First-principles data

PdFe8 (I4/mmm) by PET-OMat-S (machine-learned potential) => shear modulus (Hill average) 67.77 GPa, Young's modulus (Hill average) 177.1 GPa, elastic constant C11 208.7 GPa, elastic constant C12 123.7 GPa, elastic constant C13 126.7 GPa, elastic constant C33 202.8 GPa
α-OsP4 by DFT-PBEsol => shear modulus (Hill average) 116.0 GPa, Young's modulus (Hill average) 286.8 GPa, Poisson's ratio (Hill average) 0.236, longitudinal speed of sound in a polycrystal 7.023 km/s, transverse speed of sound in a polycrystal 4.125 km/s
FeCo2Ni5 (P2/m) by PET-OMat-S (machine-learned potential) => shear modulus (Hill average) 91.38 GPa, Young's modulus (Hill average) 235.0 GPa, highest zone-centre vibration of the computed cell 273.4 cm⁻¹, energy of mixing from Co3Ni5 and Fe3Ni5 in the P2/m structure -5.127 meV/atom, Poisson's ratio (Hill average) 0.286, longitudinal speed of sound in a polycrystal 5.855 km/s
ordered Cd0.2Hg0.8Te (I-4) by PET-OMAD-S (machine-learned potential) => shear modulus (Hill average) 9.73 GPa, Young's modulus (Hill average) 26.89 GPa, elastic constant C11 48.21 GPa, elastic constant C12 30.91 GPa, elastic constant C13 35.00 GPa, elastic constant C33 44.40 GPa; vs measured: Cd0.2Hg0.8Te (alloy, F-43m): Young's modulus 48.1 GPa (single crystal, (111) face, Bridgman-grown)